Calculations on Fe4Co6NiPd5 (No. 2) with DFT (PBEsol) (remark: doubtful: the cells may differ in a second way, such as a distortion that only some of them made, so their differences needn't come from the stated change) yield an energy of mixing from Fe2Co3Ni3 and Fe2Co3Pd3 in the C2/m structure of 12.02 meV/atom.